Calculations on a random alloy of TiAlO3 [P-1] with r²SCAN+U yield a ΔH_f of -3.21 eV atom⁻¹.
With DFT-HSE06, we obtain for a pair made of Au at a substitutional site and O at an interstitial site (Au_Si–O_i) in Si a binding energy of the complex for E_F at the VBM (energy released on pairing) of 0.63 eV, a binding energy of the complex for E_F at midgap (energy released on pairing) of 0.54 eV, a binding energy of the complex for E_F at the CBM (energy released on pairing) of 0.51 eV and a binding energy of the complex for neutral pair from neutral constituents (energy released on pairing) of 0.54 eV.
Calculations on P on Si's site next to a vacancy of Si in ZrSiO4 [I41/amd] with PBE0 (remark: the host may rearrange around P_Si–v_Si(+3); P_Si–v_Si(+3) has rearranged away from the named sites; the host may rearrange around P_Si–v_Si(+2); P_Si–v_Si can rearrange into a lower defect; a lower state of P_Si–v_Si(+2) may be missing; a lower state of P_Si–v_Si(+3) may be missing) yield an ε(3+/2+) − E_v of 1.09 eV.
Calculations on a S antisite on the Cd site (SCd) in Cd3ZnS4 [P-43m] (in the growth that favours it most) with r²SCAN with HSE06 band edges (remark: further charges may be stable) yield a defect formation energy E^f for a mid-gap Fermi level of 2.04 eV.
Calculations on the (110) surface plane of Nb5Ge3 [I4/mcm] (terminated by half a plane of Ge over 2 Nb) with DFT-r2SCAN yield a work function of 4.49 eV.
Calculations on Pt2Te3S [C2/m] with DFT-HSE06 yield a calculated monolayer bandgap E_g of 0.80 eV.
Calculations on the (100) surface of Y3Si6N11 [P4bm] (ending in N over Si, from the bulk band edges) with DFT-r2SCAN yield a valence band maximum below the vacuum level of 5.19 eV.
Calculations on La3Fe2O10 [C2/m] with DFT-r2SCAN yield a magnetic moment of 0.47 μB per atom.
With DFT-HSE06, we obtain for a Sr vacancy (VSr) in Sr4BiI5 [C2/m] (site 4i at 0.17 0 0.11) (remark: further charges may be stable) an ε(-/2-) − E_v of 0.71 eV and an E_c − ε(-/2-) of 1.28 eV.
With r²SCAN+rVV10, we obtain for the (010) surface plane of HgCdS2 [Pmn21] (terminated by half a plane of HgS over CdS, from the bulk band edges) an E_vac − E_CBM of 5.84 eV.
With DFT-HSE06, we obtain for the (001) surface plane of La11Y5O24 [C2] (terminated by LaO2 over LaYO2, LaO2, LaO2, Y2O2, LaO2, LaO2 and La2O, from the bulk band edges) a valence band maximum below the vacuum level of 4.87 eV.
With DFT-r2SCAN, we obtain for a dilute Cu solute in CaC2-type YC2 (remark: it replaces C; with a chemical potential of 0.0 eV for the replaced atom) a heat of solution with respect to the pure elemental solute of 1.90 eV.